Computed values

According to HSE06, a neutral Zn vacancy in Ir7Zn (Fm-3m) (32-atom cell) has an electronic density of states near the Fermi level (within about 0.4 eV) of 0.619 states/eV per atom.
According to r²SCAN, a neutral C interstitial in InAuCuBi (P3m1) (36-atom cell) has an electronic density of states near the Fermi level (within about 0.4 eV) of 0.353 states/eV per atom.
According to LDA, a neutral In monovacancy (VIn) (site 4 of 4) in tetragonal intermetallic In<sub>9</sub>Sn<sub>2</sub>Bi (P4/mmm, no. 123) (simulation box of 24 atoms) has an electronic density of states near the Fermi level (within about 0.4 eV) of 0.511 states/eV per atom.
At the r²SCAN level, W substituting for Pu in PuSb (Fm-3m) (6.25% W) shows an electronic density of states near the Fermi level (within about 0.4 eV) of 1.259 states/eV per atom, an electron spin polarization in an energy window around E<sub>F</sub> of 94.64 %, a net magnetic moment of the simulation cell (spin only) of 78.01 Bohr magnetons and a maximum site-projected spin moment of 5.078 Bohr magnetons.
At the GFN1-xTB (tight binding) level, monoclinic ordered Ge<sub>0.5</sub>Si<sub>6.5</sub>C (Cm, no. 8) shows an electronic density of states near the Fermi level (within about 0.4 eV) of 0.188 states/eV per atom.
At the OFR2 level, YScPd (Pnma) shows an electronic density of states near the Fermi level (within about 0.4 eV) of 1.077 states/eV per atom.
At the r²SCAN level, an Al dopant on a Zn site (AlZn) in tetragonal copper zinc germanide Cu<sub>9</sub>Zn<sub>2</sub>Ge (P4/mmm, no. 123) (1 out of 8) shows an electronic density of states near the Fermi level (within about 0.4 eV) of 0.275 states/eV per atom.
At the r²SCAN level, cubic magnesium thallium cobalt fluoride MgTl<sub>2</sub>CoF<sub>6</sub> (Fm-3m, no. 225) (remark: doubtful: the run may have ended in a false, metastable or unconverged electronic or spin state) shows an electronic density of states near the Fermi level (within about 0.4 eV) of 0.294 states/eV per atom.
At the AM05 level, tetragonal dititanium carbide (I4<sub>1</sub>/amd, no. 141) shows an electronic density of states near the Fermi level (within about 0.4 eV) of 0.511 states/eV per atom.
At the PBEsol level, Ga substituting for Pt (next to 4 Al and 8 Pt) in ScPt6Al (P4/mmm) (1 in 24) shows an electronic density of states near the Fermi level (within about 0.4 eV) of 0.450 states/eV per atom.
At the PBEsol level, an Ag dopant on a Pd site (AgPd) in tetragonal intermetallic Nb<sub>2</sub>Pd (P4/nmm, no. 129) (1 out of 8) shows an electronic density of states near the Fermi level (within about 0.4 eV) of 0.829 states/eV per atom.
According to BLYP, CrB-type scandium monosilicide has an electronic density of states near the Fermi level (within about 0.4 eV) of 0.569 states/eV per atom.
At the HSE12s level, a neutral Mo monovacancy (VMo) in monoclinic zirconium molybdenum nitride Zr<sub>2</sub>MoN<sub>3</sub> (C2/m, no. 12) (simulation box of 36 atoms) shows an electronic density of states near the Fermi level (within about 0.4 eV) of 0.251 states/eV per atom.
According to PBEsol, BaSrNiPtPb6 (Amm2) has an electronic density of states near the Fermi level (within about 0.4 eV) of 0.427 states/eV per atom, a modulus of rigidity (Hill average) of 13.49 GPa, a polycrystalline Young's modulus (Hill) of 37.47 GPa, a highest zone-center phonon frequency of the computed cell of 190.1 cm^-1, a ΔE<sub>mix</sub> vs. Amm2 BaSrPt<sub>2</sub>Pb<sub>6</sub> and Amm2 BaSrNi<sub>2</sub>Pb<sub>6</sub> of 0.440 meV/atom and a Hill-averaged Poisson ratio of 0.388.
At the r²SCAN level, a neutral Al-on-Sc antisite (AlSc) in tetragonal intermetallic ScMn<sub>2</sub>Al<sub>5</sub> (I4/mmm, no. 139) (simulation box of 32 atoms) shows an electronic density of states near the Fermi level (within about 0.4 eV) of 0.444 states/eV per atom, an electron spin polarization in an energy window around E<sub>F</sub> of -20.75 %, a net magnetic moment of the simulation cell (spin only) of 24.05 Bohr magnetons and a maximum site-projected spin moment of 3.266 Bohr magnetons.
At the PBEsol level, rhombohedral Hf<sub>2</sub>Zr<sub>2</sub>CN<sub>3</sub> (R-3m, no. 166) shows an electronic density of states near the Fermi level (within about 0.4 eV) of 0.284 states/eV per atom.
At the HSE03 level, a neutral Hf-on-Zr antisite in HfZrIr4Zn2 (P4/mmm) (32-atom cell) (remark: doubtful) shows an electronic density of states near the Fermi level (within about 0.4 eV) of 0.102 states/eV per atom.
At the r²SCAN level, a Hf dopant on a Ta site (HfTa) (site 3 of 3) in trigonal intermetallic Ta<sub>5</sub>Mo<sub>4</sub> (P-3m1, no. 164) (1 out of 20) shows an electronic density of states near the Fermi level (within about 0.4 eV) of 0.814 states/eV per atom.
According to HISS, a Cr dopant on an Au site (CrAu) in blue gold (AuIn<sub>2</sub>) (1 out of 8) has an electronic density of states near the Fermi level (within about 0.4 eV) of 0.270 states/eV per atom, an electron spin polarization in an energy window around E<sub>F</sub> of -2.35 %, a net magnetic moment of the simulation cell (spin only) of 4.477 Bohr magnetons and a maximum site-projected spin moment of 4.237 Bohr magnetons.
At the PBEsol level, Zr2Ti3NbN6 (P3m1) shows an electronic density of states near the Fermi level (within about 0.4 eV) of 0.392 states/eV per atom.
At the HSE12s level, a neutral Y monovacancy (VY) (20-fold site) in rhombohedral intermetallic Y<sub>3</sub>Zn<sub>2</sub>Al<sub>7</sub> (R-3m, no. 166) (simulation box of 48 atoms) shows an electronic density of states near the Fermi level (within about 0.4 eV) of 0.266 states/eV per atom.
According to PBEsol, an As dopant on a Si site (AsSi) in tetragonal manganese iron silicide Mn<sub>2</sub>FeSi (I4/mmm, no. 139) (1 out of 8) (remark: doubtful) has an electronic density of states near the Fermi level (within about 0.4 eV) of 0.874 states/eV per atom, an electron spin polarization in an energy window around E<sub>F</sub> of 74.29 %, a net magnetic moment of the simulation cell (spin only) of 17.05 Bohr magnetons and a maximum site-projected spin moment of 2.438 Bohr magnetons.
According to OFR2, Sb substituting for Pt in fluorite-type PtSn2 (Fm-3m) (1 in 8) (remark: doubtful) has an electronic density of states near the Fermi level (within about 0.4 eV) of 0.490 states/eV per atom.
According to HSE06, a neutral Ni-on-Fe antisite (NiFe) in triclinic intermetallic Fe<sub>4</sub>Rh<sub>4</sub>Ni<sub>5</sub> (P-1, no. 2) (simulation box of 26 atoms) has an electronic density of states near the Fermi level (within about 0.4 eV) of 0.337 states/eV per atom, an electron spin polarization in an energy window around E<sub>F</sub> of -35.19 %, a net magnetic moment of the simulation cell (spin only) of 39.92 Bohr magnetons and a maximum site-projected spin moment of 3.527 Bohr magnetons.